DD-r2SCAN gives the Mg_Hf-Ta_Hf associate in baddeleyite-type hafnium(IV) oxide (lowest-energy structure taken separately for each charge) (remark: the supercell may bias an open shell's anisotropy; not checked against measurements) a minimum eigenvalue of the elastic dipole tensor P(q = -2), electron chemical potential at the VBM (positive for a defect that expands the host) of -6.5 eV, a middle eigenvalue of the elastic dipole tensor, charge state -2, EF at the valence band maximum (positive for lattice expansion) of -1.1 eV and a largest elastic dipole eigenvalue at charge -2, Fermi energy at the valence-band maximum (positive if the lattice expands) of 6.2 eV. HSE06 gives Zr on La's site next to a vacancy of La in hexagonal La2O3 in P-3m1 (in its lowest form at each charge) (remark: not checked against measurements) a minimum eigenvalue of the elastic dipole tensor P(q = -2), electron chemical potential at the VBM (positive for a defect that expands the host) of 0.0 eV, a middle eigenvalue of the elastic dipole tensor, charge state -2, EF at the valence band maximum (positive for lattice expansion) of 4.0 eV and a largest elastic dipole eigenvalue at charge -2, Fermi energy at the valence-band maximum (positive if the lattice expands) of 6.1 eV. DD-r2SCAN predicts that the La_Ca-La_Ca associate in calcium difluoride in #225 (lowest-energy structure taken separately for each charge) (remark: the spin is unsure; the supercell may bias an open shell's anisotropy; not checked against measurements) has an algebraically smallest eigenvalue of Pij, the elastic dipole tensor, in the 0 charge state (positive if the crystal expands) of 8.7 eV, an intermediate eigenvalue of the elastic dipole tensor in charge state 0 (positive for lattice expansion) of 13.7 eV and a largest principal value of the elastic dipole tensor in charge state 0 (positive for lattice expansion) of 20.1 eV. HSE06 gives the Y_Hf-V_O associate in hafnium zirconate in #7 (ordered phase of the alloy, minimum-energy defect configuration at each q) (remark: not checked against measurements) a minimum eigenvalue of the elastic dipole tensor P(q = +1), electron chemical potential at the VBM (positive for a defect that expands the host) of 4.0 eV, a middle eigenvalue of the elastic dipole tensor, charge state +1, EF at the valence band maximum (positive for lattice expansion) of 6.7 eV and a largest elastic dipole eigenvalue at charge +1, Fermi energy at the valence-band maximum (positive if the lattice expands) of 10.7 eV. HSE06 gives the Cl_O-Mg_Al associate in α-aluminum(III) oxide (lowest-energy structure taken separately for each charge) (remark: not checked against measurements) an algebraically smallest eigenvalue of Pij, the elastic dipole tensor, in the 0 charge state (positive if the crystal expands) of 16.6 eV, an intermediate eigenvalue of the elastic dipole tensor in charge state 0 (positive for lattice expansion) of 24.8 eV and a largest principal value of the elastic dipole tensor in charge state 0 (positive for lattice expansion) of 31.9 eV. DD-r2SCAN gives the C_O-Fe_Ga associate in monoclinic gallium sesquioxide (lowest-energy structure taken separately for each charge) (remark: the pair may not be bound; the supercell may bias an open shell's anisotropy; not checked against measurements) an algebraically smallest eigenvalue of Pij, the elastic dipole tensor, in the 0 charge state (positive if the crystal expands) of -3.9 eV, an intermediate eigenvalue of the elastic dipole tensor in charge state 0 (positive for lattice expansion) of 11.5 eV and a largest principal value of the elastic dipole tensor in charge state 0 (positive for lattice expansion) of 14.7 eV. DD-r2SCAN predicts that Al on Sn's site next to Al on Sn's site in rutile SnO2 in P42/mnm (in its lowest form at each charge) (remark: the supercell may bias an open shell's anisotropy; not checked against measurements) has a minimum eigenvalue of the elastic dipole tensor P(q = -1), electron chemical potential at the VBM (positive for a defect that expands the host) of -27.5 eV, a middle eigenvalue of the elastic dipole tensor, charge state -1, EF at the valence band maximum (positive for lattice expansion) of -22.7 eV and a largest elastic dipole eigenvalue at charge -1, Fermi energy at the valence-band maximum (positive if the lattice expands) of -11.9 eV. r2SCAN predicts that Hf on In's site next to Mg on In's site in bixbyite In2O3 in Ia-3 (in its lowest form at each charge) (remark: not checked against measurements) has an algebraically smallest eigenvalue of Pij, the elastic dipole tensor, in the 0 charge state (positive if the crystal expands) of -7.4 eV, an intermediate eigenvalue of the elastic dipole tensor in charge state 0 (positive for lattice expansion) of -6.6 eV and a largest principal value of the elastic dipole tensor in charge state 0 (positive for lattice expansion) of -6.3 eV. r2SCAN gives Be_i in hexagonal germanium(IV) oxide (lowest-energy state along the hop path) (remark: not checked against measurements) a minimum eigenvalue of the elastic dipole tensor P(q = +2), electron chemical potential at the VBM (positive for a defect that expands the host) of -3.4 eV, a middle eigenvalue of the elastic dipole tensor, charge state +2, EF at the valence band maximum (positive for lattice expansion) of 1.0 eV and a largest elastic dipole eigenvalue at charge +2, Fermi energy at the valence-band maximum (positive if the lattice expands) of 2.2 eV. HSE06 gives Cl_i in sinoite (disilicon dinitride oxide) (lowest-energy state along the hop path) (remark: not checked against measurements) a minimum eigenvalue of the elastic dipole tensor P(q = +1), electron chemical potential at the VBM (positive for a defect that expands the host) of 3.2 eV, a middle eigenvalue of the elastic dipole tensor, charge state +1, EF at the valence band maximum (positive for lattice expansion) of 5.5 eV and a largest elastic dipole eigenvalue at charge +1, Fermi energy at the valence-band maximum (positive if the lattice expands) of 6.7 eV. HSE06 predicts that Sn on Ge's site next to a vacancy of Ge in diamond-cubic Ge in Fd-3m (in its lowest form at each charge) has a minimum eigenvalue of the elastic dipole tensor P(q = -2), electron chemical potential at the VBM (positive for a defect that expands the host) of -21.0 eV, a middle eigenvalue of the elastic dipole tensor, charge state -2, EF at the valence band maximum (positive for lattice expansion) of 0.6 eV and a largest elastic dipole eigenvalue at charge -2, Fermi energy at the valence-band maximum (positive if the lattice expands) of 0.6 eV. DD-r2SCAN gives B on C's site next to Cl on C's site in 4H-SiC in P63mc (in its lowest form at each charge) (remark: not checked against measurements) an algebraically smallest eigenvalue of Pij, the elastic dipole tensor, in the 0 charge state (positive if the crystal expands) of 21.2 eV, an intermediate eigenvalue of the elastic dipole tensor in charge state 0 (positive for lattice expansion) of 23.5 eV and a largest principal value of the elastic dipole tensor in charge state 0 (positive for lattice expansion) of 28.2 eV. r2SCAN predicts that the C_Si-Zr_Si associate in alpha-quartz silicon(IV) oxide (lowest-energy structure taken separately for each charge) (remark: not checked against measurements) has an algebraically smallest eigenvalue of Pij, the elastic dipole tensor, in the 0 charge state (positive if the crystal expands) of -6.4 eV, an intermediate eigenvalue of the elastic dipole tensor in charge state 0 (positive for lattice expansion) of -1.8 eV and a largest principal value of the elastic dipole tensor in charge state 0 (positive for lattice expansion) of 6.5 eV. r2SCAN gives the Ta_Ti-V_Ti associate in α-titanium (lowest-energy state along the hop path) (remark: a rival form or path lies close; the same calculation in PBEsol missed its lab check) a lowest principal value of the force dipole tensor (positive when it dilates the crystal) of -5.5 eV, a median of the three elastic dipole tensor eigenvalues (positive when the crystal tends to expand) of -4.3 eV and a maximum eigenvalue of the elastic dipole tensor Pij (positive = expansive) of -3.0 eV. r2SCAN predicts that Au_Zn in zinc-blende ZnSe (lowest-energy structure taken separately for each charge) (remark: not checked against measurements) has an algebraically smallest eigenvalue of Pij, the elastic dipole tensor, in the 0 charge state (positive if the crystal expands) of -0.2 eV, an intermediate eigenvalue of the elastic dipole tensor in charge state 0 (positive for lattice expansion) of 3.6 eV and a largest principal value of the elastic dipole tensor in charge state 0 (positive for lattice expansion) of 3.6 eV. HSE06 predicts that the B_Si-S_Si associate in diamond cubic elemental silicon in #227 (lowest-energy structure taken separately for each charge) has a minimum eigenvalue of the elastic dipole tensor P(q = +1), electron chemical potential at the VBM (positive for a defect that expands the host) of -10.8 eV, a middle eigenvalue of the elastic dipole tensor, charge state +1, EF at the valence band maximum (positive for lattice expansion) of -10.8 eV and a largest elastic dipole eigenvalue at charge +1, Fermi energy at the valence-band maximum (positive if the lattice expands) of 0.3 eV. r2SCAN predicts that Mg on Ga's site next to O on P's site in zinc-blende GaP in F-43m (in its lowest form at each charge) (remark: not checked against measurements) has a minimum eigenvalue of the elastic dipole tensor P(q = -2), electron chemical potential at the VBM (positive for a defect that expands the host) of -10.2 eV, a middle eigenvalue of the elastic dipole tensor, charge state -2, EF at the valence band maximum (positive for lattice expansion) of -8.9 eV and a largest elastic dipole eigenvalue at charge -2, Fermi energy at the valence-band maximum (positive if the lattice expands) of 4.5 eV. r2SCAN gives Pt_i in zinc-blende gallium monoarsenide in #216 (lowest-energy structure taken separately for each charge) an algebraically smallest eigenvalue of Pij, the elastic dipole tensor, in the 0 charge state (positive if the crystal expands) of 7.8 eV, an intermediate eigenvalue of the elastic dipole tensor in charge state 0 (positive for lattice expansion) of 7.8 eV and a largest principal value of the elastic dipole tensor in charge state 0 (positive for lattice expansion) of 8.1 eV. DD-r2SCAN predicts that the Al_C-Sn_C associate in carbon in #227 (lowest-energy structure taken separately for each charge) (remark: the pair may not be bound) has a minimum eigenvalue of the elastic dipole tensor P(q = -1), electron chemical potential at the VBM (positive for a defect that expands the host) of 54.1 eV, a middle eigenvalue of the elastic dipole tensor, charge state -1, EF at the valence band maximum (positive for lattice expansion) of 75.5 eV and a largest elastic dipole eigenvalue at charge -1, Fermi energy at the valence-band maximum (positive if the lattice expands) of 88.2 eV. r2SCAN predicts that Ge on Zr's site next to Mg on Zr's site in monoclinic ZrO2 in P21/c (in its lowest form at each charge) (remark: the pair may not be bound; not checked against measurements) has a minimum eigenvalue of the elastic dipole tensor P(q = -4), electron chemical potential at the VBM (positive for a defect that expands the host) of 6.0 eV, a middle eigenvalue of the elastic dipole tensor, charge state -4, EF at the valence band maximum (positive for lattice expansion) of 10.2 eV and a largest elastic dipole eigenvalue at charge -4, Fermi energy at the valence-band maximum (positive if the lattice expands) of 28.5 eV. DD-r2SCAN predicts that Ir_Zn in B4 zinc monoxide (lowest-energy structure taken separately for each charge) (remark: not checked against measurements) has a minimum eigenvalue of the elastic dipole tensor P(q = +1), electron chemical potential at the VBM (positive for a defect that expands the host) of 3.9 eV, a middle eigenvalue of the elastic dipole tensor, charge state +1, EF at the valence band maximum (positive for lattice expansion) of 9.0 eV and a largest elastic dipole eigenvalue at charge +1, Fermi energy at the valence-band maximum (positive if the lattice expands) of 13.4 eV. r2SCAN predicts that the Li_Ga-Si_Ga associate in wurtzite gallium mononitride (lowest-energy structure taken separately for each charge) (remark: not checked against measurements) has an algebraically smallest eigenvalue of Pij, the elastic dipole tensor, in the 0 charge state (positive if the crystal expands) of -7.5 eV, an intermediate eigenvalue of the elastic dipole tensor in charge state 0 (positive for lattice expansion) of -3.3 eV and a largest principal value of the elastic dipole tensor in charge state 0 (positive for lattice expansion) of -2.9 eV. HSE06 predicts that Fe_Ga in CuAu-I ordered GaInAs2 (ordered phase of the alloy, minimum-energy defect configuration at each q) (remark: not checked against measurements) has an algebraically smallest eigenvalue of Pij, the elastic dipole tensor, in the 0 charge state (positive if the crystal expands) of -0.9 eV, an intermediate eigenvalue of the elastic dipole tensor in charge state 0 (positive for lattice expansion) of -0.1 eV and a largest principal value of the elastic dipole tensor in charge state 0 (positive for lattice expansion) of -0.1 eV. r2SCAN predicts that the Hf_Al-V_O associate in rhombohedral lanthanum aluminium oxide in #167 (lowest-energy structure taken separately for each charge) (remark: rough, as the host's stress is far from linear; not checked against measurements) has a minimum eigenvalue of the elastic dipole tensor P(q = +1), electron chemical potential at the VBM (positive for a defect that expands the host) of 12.3 eV, a middle eigenvalue of the elastic dipole tensor, charge state +1, EF at the valence band maximum (positive for lattice expansion) of 16.5 eV and a largest elastic dipole eigenvalue at charge +1, Fermi energy at the valence-band maximum (positive if the lattice expands) of 16.9 eV. DD-r2SCAN predicts that the Ge_Y-H_i associate in cubic yttrium sesquioxide (lowest-energy structure taken separately for each charge) (remark: not checked against measurements) has a minimum eigenvalue of the elastic dipole tensor P(q = +2), electron chemical potential at the VBM (positive for a defect that expands the host) of -9.3 eV, a middle eigenvalue of the elastic dipole tensor, charge state +2, EF at the valence band maximum (positive for lattice expansion) of -8.1 eV and a largest elastic dipole eigenvalue at charge +2, Fermi energy at the valence-band maximum (positive if the lattice expands) of -4.0 eV. DD-r2SCAN predicts that Be on Al's site next to interstitial H in wurtzite AlN in P63mc (in its lowest form at each charge) (remark: not checked against measurements) has an algebraically smallest eigenvalue of Pij, the elastic dipole tensor, in the 0 charge state (positive if the crystal expands) of -3.5 eV, an intermediate eigenvalue of the elastic dipole tensor in charge state 0 (positive for lattice expansion) of -3.5 eV and a largest principal value of the elastic dipole tensor in charge state 0 (positive for lattice expansion) of 6.0 eV. r2SCAN gives Hf_i in zircon (ZrSiO4) (lowest-energy state along the hop path) (remark: not checked against measurements) a minimum eigenvalue of the elastic dipole tensor P(q = +4), electron chemical potential at the VBM (positive for a defect that expands the host) of 16.9 eV, a middle eigenvalue of the elastic dipole tensor, charge state +4, EF at the valence band maximum (positive for lattice expansion) of 28.3 eV and a largest elastic dipole eigenvalue at charge +4, Fermi energy at the valence-band maximum (positive if the lattice expands) of 36.1 eV. HSE06 predicts that interstitial B in zinc-blende GaSb in F-43m (in the lowest form on its migration path) (remark: a rival form or path lies close; not checked against measurements) has a minimum eigenvalue of the elastic dipole tensor P(q = +1), electron chemical potential at the VBM (positive for a defect that expands the host) of -1.3 eV, a middle eigenvalue of the elastic dipole tensor, charge state +1, EF at the valence band maximum (positive for lattice expansion) of -1.3 eV and a largest elastic dipole eigenvalue at charge +1, Fermi energy at the valence-band maximum (positive if the lattice expands) of 15.2 eV. HSE06 predicts that the F_O-Li_Be associate in wurtzite beryllium monoxide (lowest-energy structure taken separately for each charge) (remark: not checked against measurements) has an algebraically smallest eigenvalue of Pij, the elastic dipole tensor, in the 0 charge state (positive if the crystal expands) of 6.6 eV, an intermediate eigenvalue of the elastic dipole tensor in charge state 0 (positive for lattice expansion) of 7.5 eV and a largest principal value of the elastic dipole tensor in charge state 0 (positive for lattice expansion) of 8.1 eV. RPBE predicts that the Sn_Pt-V_Pt associate in fcc platinum (lowest-energy state along the hop path) (remark: the same calculation in PBEsol missed its lab check) has a lowest principal value of the force dipole tensor (positive when it dilates the crystal) of -5.1 eV, a median of the three elastic dipole tensor eigenvalues (positive when the crystal tends to expand) of -3.1 eV and a maximum eigenvalue of the elastic dipole tensor Pij (positive = expansive) of -2.9 eV. DD-r2SCAN gives B on Si's site next to Y on Hf's site in HfSiO4 in I41/amd (in its lowest form at each charge) (remark: the supercell may bias an open shell's anisotropy; not checked against measurements) a minimum eigenvalue of the elastic dipole tensor P(q = -1), electron chemical potential at the VBM (positive for a defect that expands the host) of 3.6 eV, a middle eigenvalue of the elastic dipole tensor, charge state -1, EF at the valence band maximum (positive for lattice expansion) of 4.5 eV and a largest elastic dipole eigenvalue at charge -1, Fermi energy at the valence-band maximum (positive if the lattice expands) of 4.7 eV. r2SCAN gives Ag_In in ZB indium monophosphide (lowest-energy structure taken separately for each charge) a minimum eigenvalue of the elastic dipole tensor P(q = -1), electron chemical potential at the VBM (positive for a defect that expands the host) of -5.4 eV, a middle eigenvalue of the elastic dipole tensor, charge state -1, EF at the valence band maximum (positive for lattice expansion) of -1.2 eV and a largest elastic dipole eigenvalue at charge -1, Fermi energy at the valence-band maximum (positive if the lattice expands) of -1.2 eV.